Simulation summary

crystal, case, theory, remark, result
a-GaZnO (Ga:Zn = 5:1), "O atom (bonded to 2 Ga at 1.77 to 1.80 Å), defect-free, quenched sample 7", LAK on r2SCAN geometries, such values missed their lab check; a learned potential made the glass, ¹⁷O quadrupole coupling C_Q (eQV_zz/h) -4.44 MHz
a-InGaO (In:Ga = 1:5), "O atom (bonded to 3 Ga at 1.88 to 1.90 Å) (the higher in coupling of 2 such), defect-free, quenched sample 7", r2SCAN with semicore states, such values missed their lab check; a learned potential made the glass, ¹⁷O quadrupole coupling C_Q (eQV_zz/h) 6.56 MHz
amorphous In-Zn oxide (In:Zn = 1:2), "O atom (bonded to 3 Zn; 2.51 Å from the defect) at an O vacancy (charge +2; the missing O was bonded to 3 Zn; nearest metals Zn at 2.1 Å, Zn at 2.2 Å, Zn at 2.8 Å, Zn at 2.8 Å and Zn at 3.2 Å)", DFT-r2SCAN, such values missed their lab check; a learned potential made the glass, ¹⁷O quadrupole coupling C_Q (eQV_zz/h) 4.04 MHz; quadrupolar asymmetry 0.45
a-InGaO (In:Ga = 1:2), "O atom (bonded to 1 In and 2 Ga; 2.74 Å from the defect) at an O vacancy holding one H (charge -1; as H on metal; the missing O was bonded to 3 Ga; nearest metals Ga at 1.9 Å, Ga at 2.2 Å, Ga at 2.5 Å, Ga at 2.5 Å and Ga at 2.9 Å)", HSE06 on r2SCAN geometries, "such values missed their lab check; a learned potential made the glass; metals trap two of the electrons, and in HSE06 such forms are almost never as stable as charge +1; includes a lasting rearrangement of the glass", ¹⁷O quadrupole coupling C_Q (eQV_zz/h) 5.43 MHz
a-InGaO (In:Ga = 3:1), "O atom (neighbours Ga at 1.86 Å (which has 4 O), In at 2.05 Å (4 O), In at 2.37 Å (6 O); 2.42 Å from the defect) at an O vacancy (charge 0; the missing O was bonded to 2 In and 1 Ga; nearest metals In at 1.6 Å, Ga at 1.6 Å, In at 2.3 Å, In at 3.2 Å and Ga at 3.5 Å)", DFT-r2SCAN, such values missed their lab check; a learned potential made the glass, ¹⁷O quadrupole coupling C_Q (eQV_zz/h) 5.27 MHz; quadrupolar asymmetry 0.33
amorphous In-Ga-Zn oxide (In:Ga:Zn = 3:1:1), "O atom (bonded to 2 In, 1 Ga and 1 Zn; 3.18 Å from the defect) at interstitial H (charge -1; as H on metal; nearest metals In at 1.9 Å, In at 1.9 Å, Ga at 3.2 Å, Ga at 3.3 Å and Ga at 3.3 Å)", DFT-r2SCAN, such values missed their lab check; a learned potential made the glass; usually not the lowest form at this charge, ¹⁷O quadrupole coupling C_Q (eQV_zz/h) 2.61 MHz; quadrupolar asymmetry 0.60
amorphous Ga2O3, "O atom (bonded to 3 Ga; 2.74 Å from the defect) at an O vacancy (charge 0; the missing O was bonded to 3 Ga; nearest metals Ga at 1.4 Å, Ga at 1.5 Å, Ga at 2.8 Å, Ga at 3.2 Å and Ga at 3.3 Å)", DFT-r2SCAN, such values missed their lab check; a learned potential made the glass, ¹⁷O quadrupole coupling C_Q (eQV_zz/h) 6.07 MHz; quadrupolar asymmetry 0.35
a-GaZnO (Ga:Zn = 1:1), "O atom (bonded to 1 Ga and 2 Zn; to 2 Ga and 2 Zn without the defect; 1.96 Å from the defect) at an O vacancy (charge +2; the missing O was bonded to 4 Zn; nearest metals Zn at 1.8 Å, Zn at 2.1 Å, Zn at 2.4 Å, Zn at 2.5 Å and Ga at 3.0 Å)", LAK on r2SCAN geometries, such values missed their lab check; a learned potential made the glass, ¹⁷O quadrupole coupling C_Q (eQV_zz/h) 4.26 MHz
a-GaZnO (Ga:Zn = 1:2), "O atom (bonded to 2 Ga and 1 Zn; 3.77 Å from the defect) at an O vacancy (charge +2; the missing O was bonded to 1 Ga and 3 Zn; nearest metals Zn at 2.3 Å, Zn at 2.4 Å, Zn at 2.7 Å, Ga at 3.0 Å and Ga at 3.5 Å)", HSE06 on r2SCAN geometries, such values missed their lab check; a learned potential made the glass, ¹⁷O quadrupole coupling C_Q (eQV_zz/h) 5.40 MHz
amorphous oxide with a metal composition of In:Ga:Zn = 2:3:1, "O atom (bonded to 2 Ga and 2 Zn; 2.64 Å from the defect) at an O vacancy holding one H (charge -1; as H on metal; the missing O was bonded to 1 In and 2 Ga; nearest metals In at 1.8 Å, Ga at 1.8 Å, Ga at 2.4 Å, Zn at 2.8 Å and In at 2.9 Å)", DFT-r2SCAN, "such values missed their lab check; a learned potential made the glass; metals trap two of the electrons, and in HSE06 such forms are almost never as stable as charge +1", ¹⁷O quadrupole coupling C_Q (eQV_zz/h) 2.29 MHz; quadrupolar asymmetry 0.52
a-InGaO (In:Ga = 2:1), "O atom (bonded to 3 In and 1 Ga; 2.85 Å from the defect) at interstitial H (charge -1; as H on metal; nearest metals In at 1.8 Å, In at 2.0 Å, Ga at 2.7 Å, In at 3.5 Å and In at 3.6 Å)", HSE06 on r2SCAN geometries, such values missed their lab check; a learned potential made the glass; usually not the lowest form at this charge; includes a lasting rearrangement of the glass, ¹⁷O quadrupole coupling C_Q (eQV_zz/h) -3.23 MHz
a-InGaO (In:Ga = 1:1), "O atom (bonded to 2 In and 1 Ga; 3.08 Å from the defect) at interstitial H (charge -1; as a hydroxyl; nearest metals Ga at 2.3 Å, Ga at 2.5 Å, In at 2.5 Å, In at 3.2 Å and In at 3.2 Å)", HSE06 on r2SCAN geometries, "such values missed their lab check; a learned potential made the glass; metals trap two of the electrons, and in HSE06 such forms are almost never as stable as charge +1; includes a lasting rearrangement of the glass", ¹⁷O quadrupole coupling C_Q (eQV_zz/h) 6.02 MHz
amorphous oxide with a metal composition of In:Ga:Zn = 1:3:2, "O atom (bonded to 1 In, 1 Ga and 2 Zn; 3.02 Å from the defect) at interstitial H (charge -1; as a hydroxyl; nearest metals Ga at 2.4 Å, Ga at 2.7 Å, Ga at 2.7 Å, In at 2.7 Å and In at 2.8 Å)", HSE06 on r2SCAN geometries, "such values missed their lab check; a learned potential made the glass; metals trap two of the electrons, and in HSE06 such forms are almost never as stable as charge +1", ¹⁷O quadrupole coupling C_Q (eQV_zz/h) 3.21 MHz
amorphous In-Ga-Zn oxide (In:Ga:Zn = 1:1:2), "O atom (bonded to 1 In, 1 Ga and 2 Zn; 2.59 Å from the defect) at interstitial H (charge -1; as a hydroxyl; nearest metals Zn at 2.2 Å, In at 2.4 Å, Zn at 2.4 Å, Zn at 2.7 Å and Zn at 3.0 Å)", DFT-r2SCAN, "such values missed their lab check; a learned potential made the glass; it may ionize in a larger cell; metals trap two of the electrons, and in HSE06 such forms are almost never as stable as charge +1", ¹⁷O quadrupole coupling C_Q (eQV_zz/h) 3.72 MHz; quadrupolar asymmetry 0.34
amorphous oxide with a metal composition of In:Ga:Zn = 2:1:3, "O atom (neighbours Zn at 1.86 Å (which has 3 O), Zn at 1.97 Å (4 O), Zn at 2.05 Å (3 O), Zn at 2.07 Å (4 O); 2.51 Å from the defect) at an O vacancy holding two H (charge 0; as two H on metals; the missing O was bonded to 2 In and 2 Zn; nearest metals In at 2.2 Å, In at 2.2 Å, Zn at 2.4 Å, Zn at 3.1 Å and Zn at 3.1 Å)", LAK on r2SCAN geometries, such values missed their lab check; a learned potential made the glass, ¹⁷O quadrupole coupling C_Q (eQV_zz/h) -1.22 MHz; quadrupolar asymmetry 0.74
amorphous oxide with a metal composition of In:Ga:Zn = 4:1:1, "O atom (bonded to 2 In and 2 Zn; to 2 In and 1 Zn without the defect; 3.65 Å from the defect) at an O vacancy with one H 3.7 Å away (charge -1; as H on metal; the missing O was bonded to 4 In; the metals nearest to the vacant site are Ga at 1.7 Å, In at 1.7 Å, In at 1.8 Å, In at 3.2 Å and Zn at 3.6 Å)", DFT-r2SCAN, "such values missed their lab check; a learned potential made the glass; it may ionize in a larger cell; metals trap two of the electrons, and in HSE06 such forms are almost never as stable as charge +1", ¹⁷O quadrupole coupling C_Q (eQV_zz/h) 4.24 MHz; quadrupolar asymmetry 0.41